Calculated properties

Si(CH3)2(OC(CH3)(CHC(CH3)(O)))* → Si(CH3)(OC(CH3)(CHC(CH3)(O)))* + CH3* on the Cu(111) surface / harmonic transition-state theory on rev-vdW-DF2 (remark: this method missed its lab check on barriers) / log10 of the forward rate constant in s⁻¹ (200 °C): 1.2 / log10 of the forward rate constant in s⁻¹ (300 °C): 3.3 / log10 of the forward rate constant in s⁻¹ (400 °C): 4.8 / log10 of the backward rate constant in s⁻¹ (300 °C, per site at unit coverages): 9.5
AlN, boron substitutional on aluminum adjacent to a lithium substitutional on aluminum, charge -1, spin 1/2, about C1 symmetry, nucleus: Li with 3 N at 1.94 to 1.97 Å, part of the defect, 2.47 Å from the atom with the most spin / DD-PBE0 on HSE06 geometries / isotropic ⁷Li hyperfine coupling a: -5.04 MHz / axial ⁷Li hyperfine coupling b (A∥ = a + 2b): 2.45 MHz / quadrupole coupling eQVzz/h of ⁷Li: -0.38 MHz / net spin on the atom (in its Voronoi cell): 0.021 electrons
PtAl2 in Fm-3m, calcium diffusing by the vacancy mechanism, on the Al sublattice, in a pair with one Al vacancy / DFT-r2SCAN (remark: not checked against measurements; activation energies built on it missed their lab check) / migration barrier (in all three dimensions): 1.16 eV / top of the highest hop in which the guest moves (above the lowest guest-vacancy pair): 1.16 eV
Mo(110)-(2×1) with 0.5 ML of O in threefold hollow sites, N atom (in C8H21N2Si; bonded to H, C and Si; donating an H bond to O) of reacted SiH2(NHtBu)2 (split into C8H21N2Si (on O) and H (on Mo)), at a coverage of 0.55/nm² / r²SCAN on r²SCAN+rVV10 geometries (remark: other products may be lower) / Bader charge of N (ground state): -1.55 e / Bader charge of N (with the core hole, counting its charge): -1.38 e / adsorbate's gain of Bader electrons with the core hole (which overstates the charge transfer): 0.32
amorphous ZrO2/amorphous Al2O3 heterostructure, O atom (bonded to 1 Al at 1.76 Å and 2 Zr at 2.04 to 2.24 Å; 2.0 Å from the defect's centre; 0.6 Å into the amorphous Al2O3 from the interface) at an O vacancy (charge +2; 2.0 Å into the amorphous Al2O3 from the interface) in a stack / PBEsol ΔSCF on HSE06 geometries (remark: atoms' shifts narrowly missed their lab check; one small model of the interface; includes a wider rearrangement of the stack; includes this model's interface dipole) / core-level O 1s binding-energy shift (relative to the mean line inside the amorphous ZrO2 without the defect): 0.47 eV / initial-state part of the O 1s shift (relative to the mean line inside the amorphous ZrO2 without the defect): 0.00 eV / final-state (screening) part of the O 1s shift (relative to the mean line inside the amorphous ZrO2 without the defect): 0.47 eV
amorphous phase of In-Ga-Zn-O with 4:2:3 cation stoichiometry, In atom (bonded to 6 O; 3.61 Å from the defect) at an O vacancy holding one H (charge -1; as H on metal; the missing O was bonded to 2 In and 1 Ga; nearest metals In at 1.8 Å, In at 1.8 Å, Ga at 2.1 Å, In at 3.1 Å and Ga at 3.2 Å) / DFT-r2SCAN (remark: such values missed their lab check, which had only other elements; a learned potential made the glass; it may ionize in a larger cell; metals trap two of the electrons, and in HSE06 such forms are almost never as stable as charge +1) / quadrupole coupling C_Q of ¹¹⁵In: 224 MHz / field-gradient asymmetry η: 0.22
ligand-exchange pathway from Hf(CH3)Cl3 + Al(CH3)3 to Hf(CH3)2Cl2 + Al(CH3)2Cl in the gas phase / ωB97X-D3(BJ) / Hf-Cl distance (reacting bond in the first reactant): 2.33 Å / Hf-Cl Mayer bond order (reacting bond in the first reactant): 1.14 / Hirshfeld charge on the Hf in the first reactant: 0.68 e / Al-C distance (reacting bond in the second reactant): 1.96 Å / Al-C Mayer bond order (reacting bond in the second reactant): 1.05 / Hirshfeld charge on the Al in the second reactant: 0.59 e
SiH3Cl on Ni/Si-terminated NiSi(111) with preadsorbed acac (1.9 nm⁻²), 1.54 nm² cell, acac: acetylacetonate / r²SCAN+rVV10//rev-vdW-DF2 (remark: the same calculation in rev-vdW-DF2 missed its lab check on clean surfaces; the clean surface's cell may differ in width) / change in adsorption energy from the clean surface (positive if weaker): -0.13 eV
Si migration toward the Al-terminated (110) face of Al3Ti from below, Si_sub → Si_ads at 1.4 atoms nm⁻², minimum-energy sites, subsurface site taken within the first 2.15 Å / RPBE on rescaled rev-vdW-DF2 geometries (remark: not checked against measurements; metastable, as a structure with a displaced host atom lies over 1 eV lower; the saddle leads to a state with a displaced host atom; not the effective barrier, as the route passes a lower minimum that would trap the atom) / energy of the saddle point relative to the starting site (without zero-point energy): 0.15 eV
orthorhombic Hf0.5Zr0.5O2 between TiN(111) electrodes, Ti atom (bonded to 3 N at 2.07 to 2.13 Å, 1 O at 2.16 Å and 1 Hf at 3.43 Å; 2.0 Å from the defect's centre; in the electrode's outer plane that the polarization points away from) at an O vacancy (1.4 Å outside the electrode's outer plane that the polarization points away from) in a stack / LAK ΔSCF on r²SCAN geometries (remark: atoms' shifts narrowly missed their lab check; one small model of the interface; the stack's own moments are left out) / core-level Ti 2p binding-energy shift (relative to the same atom without the defect): -0.18 eV
amorphous In-Ga-Zn oxide (In:Ga:Zn = 1:2:1), Ga atom (bonded to 4 O; 3.22 Å from the defect) at interstitial H (charge -1; as H on metal; nearest metals Ga at 1.6 Å, Zn at 2.1 Å, In at 2.8 Å, Zn at 3.0 Å and Zn at 3.2 Å) / LAK on r²SCAN geometries (remark: such values missed their lab check; a learned potential made the glass; usually not the lowest form at this charge) / quadrupole coupling C_Q of ⁷¹Ga: -22.1 MHz
reaction Ru(CH2CHCHCH2)(PhEt)* → Ru(PhEt)* + CH2CHCHCH2* on Ru(0001) precovered with 7.5 NH per nm², 1.59 nm² cell, PhEt: ethylbenzene / harmonic transition-state theory on optB88-vdW//rev-vdW-DF2 (remark: the same calculation in rev-vdW-DF2 missed its lab check on clean surfaces' barriers; the layer has a lower arrangement that the search missed; the barrier may be far too high, as the path may not begin at the reactant's lowest pose; a lower path may have been missed; only an estimate, as no saddle converged; may be too fast, as any rise to the separated fragments isn't counted) / log10 of the reaction probability per collision from the gas (300 °C, if the layer doesn't block it): -4.1
bare Si0.5Ge0.5(100) slab with surface dimers buckled in a p(2 × 2) pattern, C atom (in C8H13Pt; bonded to 3 H and C) of reacted Pt(MeCp)Me3 (split into C8H13Pt (on Ge and Si) and CH3 (on Si)), at a coverage of 0.82/nm² / r²SCAN+rVV10 (remark: one random arrangement of the alloy; other products may be lower) / shortest bond length C-H: 1.09 Å / longest bond length C-H: 1.10 Å / bond length C-C: 1.49 Å / height above the adsorbate-free surface's top heavy atom: 3.5 Å
Ru substituting for Al at the Σ5 (310)[001] symmetric tilt grain boundary in θ-CuAl2, areal solute density 2.2 atoms/nm² / r²SCAN + Landauer transport (remark: this method missed its lab check on pure metals' clean boundaries; may include another fault beside the boundary; may not be converged) / specific resistance added to the clean boundary's: 0.35 fΩ m² / specific resistance: 0.852 fΩ m² / mean electron reflection probability: 44.1 % / Landauer conductance per area: 0.5169 ×10¹⁵ S/m²
the aqueous cleavage of the Si-N bond of Si(OH)3-NHSiH3 (a cluster model of silicon nitride) by water, 6 further explicit waters, in pure water, associative path / PBE0-D3(BJ)/SMD//B3LYP-D4 (remark: this method missed its lab check; ωB97M-V's Si-N barriers are far below those from measured etch rates) / Gibbs energy barrier at 25 °C (largest rise from the reactants or any minimum reached first): 68.2 kJ/mol / log10 of the Eyring rate per bond in s⁻¹ (25 °C, in pure water): 0.8
amorphous phase of In-Ga-Zn-O with 3:2:1 cation stoichiometry, O atom (bonded to 3 In and 2 Zn; to 3 In and 1 Zn without the defect; 3.96 Å from the defect) at an O vacancy holding one H (charge -1; as H on metal; the missing O was bonded to 1 In, 2 Ga and 1 Zn; nearest metals Ga at 1.8 Å, In at 1.9 Å, Ga at 2.3 Å, Zn at 2.3 Å and Ga at 3.5 Å) / LAK on r²SCAN geometries (remark: such values missed their lab check; a learned potential made the glass; metals trap two of the electrons, and in HSE06 such forms are almost never as stable as charge +1) / quadrupole coupling C_Q of ¹⁷O: 1.55 MHz
cubic Y2O3 in Ia-3, interstitial hydrogen atom adjacent to an interstitial hydrogen atom, charge -1, spin 1/2, about C3 symmetry, nucleus: Y with 6 O at 2.25 to 2.34 Å, 4.44 Å from the atom with the most spin, mean of 3 alike / DD-PBE0 on HSE06 geometries (remark: this charge is never the stable one; the isotropic part lacks core polarization) / isotropic ⁸⁹Y hyperfine coupling a: -1.69 MHz / axial ⁸⁹Y hyperfine coupling b (A∥ = a + 2b): -0.22 MHz
amorphous phase of In-Ga-Zn-O with 4:1:1 cation stoichiometry, In atom (bonded to 5 O at 2.08 to 2.30 Å), melt-quench model no. 6, without defects / r²SCAN with semicore states (remark: such values missed their lab check, which had only other elements; a learned potential made the glass) / quadrupole coupling C_Q of ¹¹⁵In: 244 MHz
tin at the coincidence-lattice interface of rhodium (111) with the tantalum-terminated (0001) face of WC-type TaN, Γ = 1/1.00 atoms/nm², 16:13 interface supercell, twisted by 13.9°, TaN lattice strained 1.5% and 1.5% / RPBE (remark: not checked against measurements; an idealized interface, with no sites tried inside the TaN) / segregation energy from a substitutional site in bulk Rh (negative if bound) (most stable site): -0.28 eV
Si-N bond breaking by H2O, with assistance from H3PO4, in the water-solvated SiF3-N(CH3)SiH3 cluster model of SiCN, explicit solvation by 3 further H2O, 1 mol dm⁻³ etchant, by an associative mechanism / LC-ωPBE-D3(BJ)/SMD//B3LYP-D4 (remark: this method missed its lab check) / Gibbs energy of the reactant complex relative to the separated reactants (25 °C): 25.2 kJ/mol / Gibbs energy of the first transition state relative to the separated reactants (Si-O forms, 25 °C): 32.9 kJ/mol / Gibbs energy of the first intermediate relative to the separated reactants (adduct, 25 °C): 8.4 kJ/mol / Gibbs energy of the second transition state relative to the separated reactants (2 H transfers, 25 °C): 28.2 kJ/mol / Gibbs energy of the second intermediate relative to the separated reactants (adduct, 25 °C): -22.9 kJ/mol / Gibbs energy of the third transition state relative to the separated reactants (Si-O forms, 25 °C): -0.8 kJ/mol
α-quartz GeO2 in P3_121, hafnium substitutional on germanium adjacent to a silicon substitutional on germanium, charge 0, C1 symmetry, local vibrational mode: the highest of 9 / RPBE at r²SCAN's lattice (remark: its lab check passed, but had no case like this; may lie within the host's longitudinal optical band) / harmonic wavenumber: 999 cm-1
neutral Si–O bond hydrolysis in Si(OH)F2–OSiH3 (SiO2 cluster model) in water, in water alone, 1 additional explicit solvent water, associative mechanism / PBE0-D3(BJ)/SMD//B3LYP-D4 (remark: this method missed its lab check) / Gibbs energy barrier at 25 °C (largest rise from the reactants or any minimum reached first): 66.8 kJ/mol / log10 of the Eyring rate per bond in s⁻¹ (25 °C, in pure water): 1.1
Ni3Al in Pm-3m, interstitial nitrogen atom, most favorable position, N 6-fold coordinated by Ni, with respect to N in gaseous N2 / DFT-r2SCAN (remark: not checked against measurements; run without spin, though r2SCAN would give the crystal moments) / solution energy (without zero-point energy): -0.27 eV / solution energy (with zero-point energy): -0.23 eV
α-cristobalite SiO2(101) at a hydroxyl coverage of 4.9 nm⁻² (one OH per silanol Si), reaction In-O-H* + Zr(NMe2)4 → In-O-Zr(NMe2)3* + HNMe2 (next cycle's ligand exchange; following O-H* + InMe3 → O-InMe2* + CH4 and then O-InMe2* + H2O → O-InMe(OH)* + CH4 and then O-InMe(OH)* + H2O → O-In(OH)2* + CH4; the grafted In is bonded to one O and one OH of the surface), 1.63 nm² surface cell / transition-state theory on rev-vdW-DF2//r²SCAN+rVV10 (remark: r2SCAN+rVV10 missed its lab check on barriers; a barrierless path may exist; a lower path may exist; the products lie above the transition state; the starting surface has a lower form) / log10 of the rate constant of crossing the barrier in s⁻¹ (from the adsorbed state, 100 °C): 6.9 / log10 of the rate constant of crossing the barrier in s⁻¹ (from the adsorbed state, 200 °C): 7.9 / log10 of the rate constant of crossing the barrier in s⁻¹ (from the adsorbed state, 300 °C): 8.5 / log10 of the rate constant of crossing the barrier in s⁻¹ (from the adsorbed state, 400 °C): 9.0